## TaV3C4 (space group P-6m2)
LDA results
minimum optical phonon frequency ω_min at the Γ point (imaginary modes negative): 157.1 cm^-1